First-principles data

a-InGaZnO4 (cooling rate 3 K/ps), O atom (neighbours Ga at 1.81 Å (which has 4 O), Zn at 2.01 Å (4 O), In at 2.13 Å (5 O); 2.88 Å from the defect) at an O vacancy (charge 0; the missing O was bonded to 1 In and 2 Ga; nearest metals Ga at 1.5 Å, Ga at 1.7 Å, In at 2.4 Å, In at 3.2 Å and Ga at 3.6 Å) by HSE06 on r2SCAN geometries (remark: such values missed their lab check; a learned potential made the glass) -> quadrupole coupling C_Q of ¹⁷O 5.34 MHz, field-gradient asymmetry η 0.06